DFT results

compound & symmetry & functional & result \\
\hline
ordered Ta$_{0.25}$Nb$_{0.75}$W$_{0.5}$Mo$_{0.5}$ & I4mm, #107 & DFT (PBEsol) & formation energy per atom -0.10 eV per atom \\
Li3TaSe4 & P-43m & DFT (PBEsol) & formation energy per atom -0.97 eV per atom \\
Lu$_{2}$Si$_{2}$O$_{7}$ & Fd$\bar{3}$m, #227 & r2SCAN meta-GGA & m$_{e}$* 1.22 m₀ \\
ordered Cs$_{2.5}$Rb$_{0.5}$AuBr$_{2}$ & C2, #5 & HSE06 hybrid DFT & computed band gap 3.77 eV \\